Crystal; Symmetry; Case; Functional; Result
Be3Hg2Se3Te2; Cm; -; HSE06 hybrid DFT; mean distance from the Be site to its 4 nearest neighbours 2.362 Å
Ag2CuSbTe4; I-42m; -; MACE-MPA-0 (machine-learned potential); volume 32.2 Å³/atom
niobium germanide (Nb2Ge); I4/mcm; -; r2SCAN meta-GGA; "density 8.400 g/cm³; mean distance to the nearest neighbour 2.677 Å; lattice constant a 6.191 Å; lattice constant c 5.331 Å; mean distance from the Nb site to its 15 nearest neighbours 3.078 Å"
WMoP2Sb2; Cm; -2.4% biaxial strain in the (001) plane; MACE-MPA-0 (machine-learned potential); "energy relative to the unstrained cell 13.56 meV/atom; mean in-plane stress, positive in tension -5.197 GPa"